crystal	space group	functional	calculated minimum direct band gap [eV]
LaYO4	P1, no. 1	r²SCAN	3.292